DFT results

1. hexagonal gallium(III) nitride, Fe atom occupying a Ga lattice site neighboring a Sc atom occupying a Ga lattice site (Fe(Ga)–Sc(Ga)), charge +1, spin 2, about C1 symmetry, nucleus: Ga with 4 N at 1.93 to 1.99 Å, 3.19 Å from the atom with the most spin: DD-PBE0 on HSE06 geometries (remark: the isotropic part lacks core polarization) isotropic ⁶⁹Ga hyperfine coupling a 15.7 MHz, axial ⁶⁹Ga hyperfine coupling b (A∥ = a + 2b) 1.52 MHz